First-principles data

GFN1-xTB (tight binding) gives AlGa5P3As3 (P3m1) (pressurized to 4.5 GPa) a cell volume per atom of 21.5 A^3/atom.